At the r2SCAN level, Mg6NiAg5 in Immm shows a spectral width of the indefinite-permittivity range of 0.00 eV and a mean ε2 over 800–2500 nm (interband only, no Drude term) of 20. According to r2SCAN, Ca3Si2N2 in P21/m has a spectral width of the indefinite-permittivity range of 1.02 eV and a mean ε2 over 800–2500 nm (interband only, no Drude term) of 1.7.